compound  symmetry  theory  hull distance [meV per atom]  crystallographic density D_x [g/cm3]  E_form (SOC) [eV atom⁻¹]
FrGeF5  #74  DFT (r2SCAN)  0.0  4.84  -2.827